PBEsol run on nickel [Fm-3m], B-steps, running along a close-packed direction with triangular microfacets, on the (111) surface, unreconstructed, one layer high, from the vicinal (331) surface with terraces 5.0 Å wide (remark: the same calculation in r2SCAN+rVV10 missed its lab check) finished: step formation energy per period = 425 meV, step formation energy per length = 173.7 meV/Å
LDA on rescaled PBEsol geometries run on titanium [P63/mmc], close-packed ledges of alternating A and B character on the (0001) surface plane, unreconstructed, one layer high, from the vicinal (0 1 -1 11) surface with terraces 13.8 Å wide, mean of two alternating steps (remark: the same calculation in r2SCAN+rVV10 missed its lab check) finished: step formation energy per period = 243 meV, step formation energy per length = 84.8 meV/Å